N-doped amorphous In-Zn-O (one N_O, In:Zn = 1:5), O site originally coordinated by four Zn atoms at 1.93, 1.99, 2.04 and 2.07 Å | HSE (remark: a learned potential made the glass; not checked against measurements, and a related check on crystals missed; the RPA puts such levels lower in energy; one site in one model) | transition level below conduction band (+1/-1): 0.25 eV
wurtzite gallium(III) nitride (P6$_{3}$mc), cobalt interstitial (Co$_{\mathrm{i}}$), μ$_{i}$ = μ$_{i}$(pure element) for every species | rev-vdW-DF2 with HSE06 band edges (remark: a lower state may be missing; not checked against measurements) | formation energy with Fermi level in mid gap: 4.66 eV | most stable charge with Fermi level in mid gap: 1 e
V_O point defect at the 180° DW on (100) in o-HfO$_{2}$ (Pca2_1), with the tetragonal pattern reversed and the polar layers in register, charge 0, defect at (0.25, 0.75, 0.25) of the non-polar parent's cell, 3-fold O site, one defect per 51 Å² of wall | HSE06 on r2SCAN+rVV10 geometries (remark: not checked against measurements) | size of its energy difference between the two domains: 0.001 eV
hexafluorobutadiene adsorbed on bare Ti(0001), coverage 0.84 per nm², reacted: split into 5 × F (on Ti) and C4F (on Ti), 5 C-F bonds opened | r2SCAN+rVV10 (remark: this method missed its lab check; the slab's magnetism is unchecked; the slab's magnetism is probably much exaggerated; other products may be lower) | reactive adsorption energy from the gas (negative if exothermic): -20.07 eV
multilayer MoS$_{2}$ with 5 layers in AbA–BcB–CaC–AbA–BcB registry, site order: bottom to top, uppercase = anion | HSE06 on r2SCAN+rVV10 geometries (remark: not checked against measurements) | mean electrostatic potential at layer 2's atoms minus layer 1's (from the bottom): -43.3 mV | mean electrostatic potential at layer 3's atoms minus layer 2's (from the bottom): -51.4 mV | mean electrostatic potential at layer 4's atoms minus layer 3's (from the bottom): -51.8 mV | mean electrostatic potential at layer 5's atoms minus layer 4's (from the bottom): -57.0 mV
amorphous In-Ga-Zn-O (In:Ga:Zn = 3:1:1), O atom (bonded to 3 Ga; 3.51 Å from the defect) at interstitial H (charge -1; as H on metal; nearest metals Zn at 1.7 Å, In at 1.9 Å, Zn at 2.5 Å, Ga at 3.0 Å and In at 3.1 Å) | r²SCAN (remark: not checked against measurements; a learned potential made the glass; usually not the lowest form at this charge; without the cell's charged background, about 0.2 eV higher per unit of positive charge; with the core hole its sign may differ) | initial-state O 1s binding-energy shift (relative to its element's mean in the defect-free film): 0.78 eV | initial-state O 1s binding-energy shift (relative to the same atom without the defect): 0.08 eV
AlN(0001) with 0.75 ML NH$_{2}$ + 0.25 ML NH$_{3}$ on the surface Al atoms, reaction N-H* + Hf(NEtMe)4 → N-Hf(NEtMe)3* + HNEtMe (Hf(NEtMe)4 = tetrakis(ethylmethylamido)hafnium), 1.00 nm² of surface per supercell | r2SCAN+rVV10 (remark: crowded by its periodic images; the polar slab has an unscreened field) | Bader charge of the reacting H atom at the transition state: 0.49 e | Bader charge of the reacting Hf atom at the transition state: 2.41 e
HF$_{2}$⁻-mediated Si–N bond scission in the SiBN model cluster Si(NH$_{2}$)$_{3}$-NHBH$_{2}$ in water, microsolvated by 3 extra waters, 1 mol/L etchant, associative route | ωB97M-V/SMD//B3LYP-D4 (remark: this method missed its lab check; the change with temperature is unreliable; probably overstates the barrier, as another protonated group would leave first; a lower path may exist; ωB97M-V's Si-N barriers are far below those from measured etch rates) | Gibbs energy barrier at 80 °C (largest rise from the reactants or any minimum reached first): 88.4 kJ/mol | log10 of the Eyring rate per bond in s⁻¹ (80 °C, 1 mol/L of etchant): -0.2
extra lanthanum atom in sp² amorphous BN, averaged over the lowest-energy site in each cell | r²SCAN (remark: not checked against measurements; the glass is a bond-switching model; a charge between them is left out, as it didn't stay on the guest) | transition level above valence band (+3/+1): 0.21 eV
gas-phase elimination of the OH⁻ anion from MgI(OH)⁻ to leave MgI | ωB97M-V//ωB97X-D3(BJ) (remark: not checked against measurements) | dissociation energy at 0 K: 3.65 eV
surface step MoCl$_{4}$* + Si* ⟶ MoCl$_{3}$* + SiCl* on tetragonal MoSi$_{2}$(112) terminated by Si | r2SCAN+rVV10//rev-vdW-DF2 (remark: this method puts whole depositions too far uphill; the surface itself rearranges) | reaction energy (each species adsorbed separately): -1.62 eV
gas-phase dissociative electron attachment e⁻ + 1,3-C4F6 → CF2CFCFCF + F⁻, parent molecule: hexafluoro-1,3-butadiene | CCSD(T)//ωB97X-D3(BJ) (remark: not checked against measurements) | thermochemical threshold energy at 0 K: 2.12 eV
the gas-phase dissociative electron attachment e⁻ + Ta(OMe)2 → Ta(OMe) + OCH3⁻ | r2SCAN-D4//ωB97X-D3(BJ) (remark: not checked against measurements; a ground state's spin is unsure) | thermochemical threshold energy at 0 K: 4.15 eV
gaseous Ru(NMe2)⁻, triplet, anion of: (dimethylamido)ruthenium | B2GP-PLYP-D3(BJ)//ωB97X-D3(BJ) | electronic energy of the quintet relative to the triplet: 0.00 eV
polar o-HfO$_{2}$ with 75% of the cations replaced by Zr, unstressed, one Zr$_{24}$Hf$_{8}$O$_{64}$ special quasi-random structure, single-domain, long axis labelled 1, positive 3 along the polarization relative to the fluorite parent phase | GGA-PBEsol (remark: not checked against measurements) | elastic constant C44: 84 GPa | elastic constant C55: 87 GPa | elastic constant C66: 125 GPa
Pt(111) slab, initially bare, with Cl surface coverage of 3.7 atoms per square nanometre, removal of one surface atom as Pt(g), periodic surface cell, 0.80 nm² in area | rev-vdW-DF2//r2SCAN+rVV10 (remark: not checked against measurements; an upper bound) | removal energy (at the easiest site found, with any ligands taken from the surface): 6.38 eV